First-principles data

With r²SCAN, we obtain for a neutral Zr-on-Ti antisite in Ba3ZrTi2O9 in Amm2 (30-atom cell) (remark: doubtful: the result may have an error that comes from the set-up or the analysis) a mean outward shift of the defect site's first shell of neighbours of 0.115 Å.
With GGA-PBEsol, we obtain for a neutral Ge vacancy in Hf3Ge2 in P4/mbm (cell size N_atoms = 30) a mean outward shift of the defect site's first shell of neighbours of -0.025 Å and a largest shift of a host atom of 0.070 Å.
With GGA-PBEsol, we obtain for a neutral B vacancy in CaZrPt6B in P4mm (36-atom cell) a mean outward shift of the defect site's first shell of neighbours of -0.141 Å and a largest shift of a host atom of 0.509 Å.
Calculations on a neutral W-on-Zr antisite (site 2 of 3) in Zr3WTiC5 in R3m (30-atom cell) with r²SCAN yield a mean outward shift of the defect site's first shell of neighbours of -0.087 Å.
With r²SCAN, we obtain for a neutral Ti vacancy (next to 6 C) in Ti2CN in R-3m (cell size N_atoms = 32) a mean outward shift of the defect site's first shell of neighbours of 0.063 Å and a largest shift of a host atom of 0.074 Å.
Calculations on a neutral Cu vacancy (next to 8 Al and 6 Cu) in IrCu5Al6 in Pmmm (cell size N_atoms = 24) with r²SCAN yield a mean outward shift of the defect site's first shell of neighbours of -0.035 Å and a largest shift of a host atom of 0.126 Å.
With GGA-PBEsol, we obtain for neutral antisite As on the P sublattice in In2Ga2As3P in Fmm2 (32-atom simulation cell, -1% equibiaxial strain parallel to (010), a {100} plane of the underlying tetragonal lattice) a mean outward shift of the defect site's first shell of neighbours of 0.065 Å and a largest shift of a host atom of 0.073 Å.
With GGA-PBE, we obtain for a neutral As vacancy (site 1 of 4) in Ga2Al3As4Sb in Cm (30-atom cell) a mean outward shift of the defect site's first shell of neighbours of -0.299 Å and a largest shift of a host atom of 0.380 Å.
With GGA-PBE, we obtain for neutral antisite N on the C sublattice (site 2 of 2) in Ti4C3N in R-3m (cell size N_atoms = 32) a mean outward shift of the defect site's first shell of neighbours of 0.001 Å and a largest shift of a host atom of 0.014 Å.
With GGA-PBEsol, we obtain for a neutral K vacancy in perovskite KMgF3 in Pm-3m (cell size N_atoms = 35) a mean outward shift of the defect site's first shell of neighbours of 0.070 Å and a largest shift of a host atom of 0.077 Å.
Calculations on a neutral Na vacancy in NaAlGe in P4/nmm (24-atom cell) with GGA-PBE yield a mean outward shift of the defect site's first shell of neighbours of -0.052 Å and a largest shift of a host atom of 0.118 Å.
Calculations on a neutral Al vacancy (site 4 of 4) in TaNb2Al9 in Immm (cell size N_atoms = 36) with r²SCAN yield a mean outward shift of the defect site's first shell of neighbours of -0.022 Å and a largest shift of a host atom of 0.058 Å.
Calculations on a neutral Ta vacancy (site 1 of 2) in Ta3NbC4 in Cmmm (32-atom cell) with GGA-PBE yield a mean outward shift of the defect site's first shell of neighbours of 0.034 Å and a largest shift of a host atom of 0.086 Å.
Calculations on a neutral W vacancy (site 1 of 2) in TaNbW2C4 in P3m1 (32-atom cell) with GGA-PBEsol yield a mean outward shift of the defect site's first shell of neighbours of -0.018 Å and a largest shift of a host atom of 0.132 Å.
Calculations on a neutral Ni vacancy (site 2 of 2) in CoNi3Si8 in Cmmm (24-atom cell) with GGA-PBE yield a mean outward shift of the defect site's first shell of neighbours of -0.066 Å and a largest shift of a host atom of 0.213 Å.
Calculations on a neutral Zr vacancy (site 2 of 2) in Zr3NbO8 in Pmm2 (24-atom cell) with DFT-LDA yield a mean outward shift of the defect site's first shell of neighbours of 0.218 Å and a largest shift of a host atom of 1.121 Å.
With GGA-PBE, we obtain for a neutral Co vacancy in LuYCo4 in F-43m (cell size N_atoms = 24) a mean outward shift of the defect site's first shell of neighbours of 0.034 Å and a largest shift of a host atom of 0.063 Å.
Calculations on a neutral Sn vacancy (site 1 of 2) in Ag11CuSn4 in Fmm2 (cell size N_atoms = 32) with r²SCAN yield a mean outward shift of the defect site's first shell of neighbours of -0.054 Å and a largest shift of a host atom of 0.112 Å.
Calculations on neutral antisite Ge on the Si sublattice (site 2 of 2) in Sn3GeSi2N8 in Pm (cell size N_atoms = 28) with GGA-PBE yield a mean outward shift of the defect site's first shell of neighbours of 0.090 Å and a largest shift of a host atom of 0.115 Å.
With r²SCAN, we obtain for a neutral Ba vacancy in C15 Laves phase BaPd2 (cell size N_atoms = 24) a mean outward shift of the defect site's first shell of neighbours of -0.072 Å and a largest shift of a host atom of 0.468 Å.
With rev-vdW-DF2, we obtain for neutral antisite Pt on the Te sublattice (next to 3 Pd) in PdPtTe2 in R3m (cell size N_atoms = 28) a mean outward shift of the defect site's first shell of neighbours of -0.309 Å and a largest shift of a host atom of 0.322 Å.
With GGA-PBE, we obtain for a neutral Ge vacancy (site 4 of 5) in Ge5C in P-1 (cell size N_atoms = 24) a mean outward shift of the defect site's first shell of neighbours of -0.391 Å and a largest shift of a host atom of 0.730 Å.
With GGA-PBEsol, we obtain for a neutral Mg vacancy in MgGeN2 in R-3m (cell size N_atoms = 28) a mean outward shift of the defect site's first shell of neighbours of 0.069 Å and a largest shift of a host atom of 0.069 Å.
With GGA-PBEsol, we obtain for neutral antisite Al on the As sublattice in AlAs (cell size N_atoms = 54) a mean outward shift of the defect site's first shell of neighbours of 0.090 Å and a largest shift of a host atom of 0.090 Å.